Simulation summary

formula	case	functional	remark	result
amorphous SiO₂ bearing 4.1 fluorine atoms per square nanometer	Hf atom (bonded to 4 O, and to O of the surface) of intact adsorbed Hf(OMe)4, adsorbate coverage of 0.69 per nm²	r2SCAN ΔSCF on r2SCAN+rVV10 geometries	not checked against measurements; one small patch, and a learned potential made the glass; the surface is metastable, as it has a lower form; at best metastable, as a reacted form is lower; less sure for a transition metal in a compound	core-level Hf 4f7/2 binding-energy shift (relative to Hf bonded to 4 O in gaseous Hf(OMe)4) 1.00 eV; initial-state part of the Hf 4f7/2 shift (relative to Hf bonded to 4 O in gaseous Hf(OMe)4) 1.61 eV; final-state (screening) part of the Hf 4f7/2 shift (relative to Hf bonded to 4 O in gaseous Hf(OMe)4) -0.61 eV
clean (001)-oriented monoclinic HfO₂ surface	surface Hf atom (bonded to 4 O and 2 H; 0.9 Å below the adsorbate-free surface's top heavy atom) beside reacted SiH3(NiPr2) (split into C6H16NSi (on Hf and O) and H (on Hf)), adsorbate coverage of 0.95 per nm²	PBEsol ΔSCF on r2SCAN+rVV10 geometries	its lab check passed, but had no case like this; the surface is metastable, as it has a lower form; other products may be lower; less sure for a transition metal in a compound	core-level Hf 4f7/2 binding-energy shift (relative to the substrate's own line) -0.13 eV